| compound | theory | result |
|---|---|---|
| addition reaction WOCl4 + H2 → WH(OH)Cl4 in the gas phase | ωB97X-D3(BJ) | net charge on the W atom in reactant 1 by Hirshfeld partitioning 0.69 e; H–H distance of the second reactant's reacting bond 0.76 Å; Mayer bond index of the reacting H–H bond of the second reactant 1.00 |
| addition reaction WO2Cl2 + SiH4 → WH(O)(SiH3O)Cl2 in the gas phase | ωB97X-D3(BJ) | net charge on the W atom in reactant 1 by Hirshfeld partitioning 0.78 e; internuclear distance of the reacting Si–H bond in the second reactant 1.48 Å; Mayer bond order of the reacting Si-H bond in the second reactant 0.96; charge on the silicon centre in the second reactant by Hirshfeld partitioning 0.29 e |